First-principles data

Formula	System	Functional	Remark	Result
low-cristobalite SiO<sub>2</sub>(101) carrying 4.9 single silanol (≡Si–OH) sites per nm²	etch step (*NH)(*O)2SiF + HF(g) + H2O(g) → (*NH)(*O)SiF2 + *OH + H2O(g) (HF breaking the Si-O back bond, with H2O as the proton's relay; NH in place of one of the site's O neighbours), 1.63 nm² slab model	HSE06-D3(BJ)//r2SCAN+rVV10	r2SCAN+rVV10 missed its lab check on barriers; a better way to the gas may need less	max(E<sub>later</sub> − E<sub>earlier</sub>) over all pairs of states on the reaction pathway, desorption included 1.44 eV
amorphous InGaZnO4 of low density (4.75 g/cm³)	Zn atom (bonded to 4 O at 1.92 to 2.01 Å), defect-free, quenched sample 1	LAK on r2SCAN geometries	such values missed their lab check; a learned potential made the glass	⁶⁷Zn quadrupole coupling constant (C_Q) 18.8 MHz
Ti at the [1-100](11-23) STGB in hcp Ru (tilt axis [1-100], boundary plane (11-23))	lowest-energy site, one solute atom per 0.83 nm²	r²SCAN	-	r<sub>min</sub>(Ti–Ru) measured from the solute 2.66 Å; Bader charge of solute Ti 1.47 e; volume of the Voronoi polyhedron around the Ti solute 15.7 Å^3